Co2C (001) surface (Pnnm, orthorhombic), film 5.7 angstroms in thickness; DFT (LDA); mean distance to the nearest neighbour: 1.820 Å; distance between the film's outermost nuclei: 4.232 Å; shortest distance between two atoms: 1.796 Å
FeCoB (010) surface (Ima2, orthorhombic), film 10.1 angstroms in thickness; DFT-PBE; mean distance to the nearest neighbour: 2.045 Å; distance between the film's outermost nuclei: 9.089 Å; shortest distance between two atoms: 1.808 Å
ZnPt (001) surface (P2_13, cubic), film 7.3 angstroms in thickness; DFT-PBEsol; mean distance to the nearest neighbour: 2.535 Å; distance between the film's outermost nuclei: 5.645 Å; shortest distance between two atoms: 2.485 Å
FeSi-type PtGa (001) surface, film 9.9 angstroms in thickness; DFT-PBE; mean distance to the nearest neighbour: 2.574 Å; distance between the film's outermost nuclei: 8.206 Å; shortest distance between two atoms: 2.523 Å
VSb2 (101) surface (I4/mcm, tetragonal), film 10.5 angstroms in thickness; DFT-PBEsol; mean distance to the nearest neighbour: 2.648 Å; distance between the film's outermost nuclei: 9.230 Å; shortest distance between two atoms: 2.474 Å
As2Se3 (C2/m, monoclinic), 2D form, 2 ML; PBE+D3(BJ); mean distance to the nearest neighbour: 2.530 Å; height between the outermost atoms: 12.40 Å; mean spacing of the layers: 6.615 Å
Hf2TiSe6 (C2/m), sheet, 1 layer; PBE+D3(BJ); mean distance to the nearest neighbour: 2.610 Å; height between the outermost atoms: 3.223 Å; lattice constant a: 3.657 Å; lattice constant b: 18.99 Å
Cu2WS4 (P-42m), sheet, 2 layers; PBE+D3(BJ); mean distance to the nearest neighbour: 2.260 Å; height between the outermost atoms: 7.708 Å; mean spacing of the layers: 5.096 Å
HfNi2Si2 (100) surface (I4/mmm, tetragonal), film 7.5 angstroms in thickness; DFT-PBE; mean distance to the nearest neighbour: 2.360 Å; distance between the film's outermost nuclei: 6.075 Å; shortest distance between two atoms: 2.233 Å
Li4CaMgSi2 (11-20) surface (R3m, rhombohedral), film 11.2 angstroms in thickness; DFT-PBEsol; mean distance to the nearest neighbour: 2.615 Å; distance between the film's outermost nuclei: 9.482 Å; shortest distance between two atoms: 2.416 Å
tetragonal WSi2 (001) surface (I4/mmm, tetragonal), film 3.9 angstroms in thickness; DFT-PBEsol; mean distance to the nearest neighbour: 2.517 Å; distance between the film's outermost nuclei: 2.483 Å; shortest distance between two atoms: 2.483 Å
stishovite (SiO2) (P42/mnm), (110) surface, 5.9 Å film; DFT-PBEsol; mean distance to the nearest neighbour: 1.703 Å; distance between the film's outermost nuclei: 5.518 Å; shortest distance between two atoms: 1.664 Å
ZrRuN2 (R-3m), (11-20) surface, 9.9 Å film; DFT-PBEsol; mean distance to the nearest neighbour: 2.111 Å; distance between the film's outermost nuclei: 8.181 Å; shortest distance between two atoms: 2.061 Å
FePtGeSi (P21), (100) surface, 4.7 Å film; DFT-PBE (remark: doubtful); mean distance to the nearest neighbour: 2.317 Å; distance between the film's outermost nuclei: 3.302 Å; shortest distance between two atoms: 2.265 Å
B4 MgO (11-20) surface, film 8.3 angstroms in thickness; DFT (r2SCAN); mean distance to the nearest neighbour: 1.929 Å; distance between the film's outermost nuclei: 6.516 Å; shortest distance between two atoms: 1.896 Å
MnSb2F12 (P-1, triclinic), 2D form, layer count 1; r²SCAN+rVV10; mean distance to the nearest neighbour: 1.909 Å; height between the outermost atoms: 7.411 Å; lattice constant a: 4.972 Å; lattice constant b: 5.484 Å